With PBEsol, we obtain for a substitutional Al impurity at the Cu site (Al_Cu) in B2 PdCu in Pm-3m (1-in-16 replacement) a substitutional energy of -2.81 eV. With r2SCAN+SOC, we obtain for a substitutional Pt impurity at the Ag site (Pt_Ag) in tetragonal Ba5Ag in P4/mmm (1-in-4 replacement) a D(E) averaged from about 0.4 eV below to about 0.4 eV above EF of 1.310 states/eV per atom. With r2SCAN+SOC, we obtain for AgAl3 in P4/nmm a computed band gap of 0.00 eV. With HSE06, we obtain for a substitutional Si impurity at the Ga site (Si_Ga) in tetragonal Zr2Pt2GaBi in I-42d (1-in-4 replacement) a computed largest spacing between adjacent energy levels near the Fermi level of 1.192 eV and a computed energy separation between the highest filled and lowest empty states of 0.000 eV. With HSEsol, we obtain for a substitutional Sn impurity at the In site (Sn_In) in tetragonal Zr2PdCu3In2 in P-4m2 (1-in-8 replacement) a D(E) averaged from about 0.4 eV below to about 0.4 eV above EF of 0.214 states/eV per atom. With r²SCAN, we obtain for a substitutional Lu impurity at the La site (Lu_La) (site 1 of 3) in orthorhombic La5Ru2Ga in Fmmm (1-in-20 replacement) a D(E) averaged from about 0.4 eV below to about 0.4 eV above EF of 0.843 states/eV per atom. With r²SCAN, we obtain for rhombohedral ScTl2InBr6 in R3 a computed largest spacing between adjacent energy levels near the Fermi level of 2.539 eV and a computed energy separation between the highest filled and lowest empty states of 2.539 eV. With MACE-MPA-0 (machine-learned potential), we obtain for an orthorhombic Ti3Pt2PdZn2Al(010) slab in Amm2 (thickness t = 12.8 Å) a γ_surf of 1.95 J m⁻². With PBEsol, we obtain for a neutral Sb-site vacancy (V_Sb) (next to 2 Sn and 2 Zn) in orthorhombic ZnGaSnSb3 in Imm2 (30-atom supercell) a D(E) averaged from about 0.4 eV below to about 0.4 eV above EF of 0.203 states/eV per atom. With r²SCAN, we obtain for a substitutional Pb impurity at the Ag site (Pb_Ag) (site 1 of 2) in trigonal CoAg in P3m1 (1-in-18 replacement) (remark: doubtful) a total spin moment ms of the cell of 34.41 μ_B. With SevenNet-0 (machine-learned potential), we obtain for Cs4Rb4TeSe3 in I4mm an average volume per atom of 50.1 Å^3/atom. Calculations on cubic TiMnFeAl in F-43m with MACE-MPA-0 (machine-learned potential) yield a bulk modulus K of 152 GPa.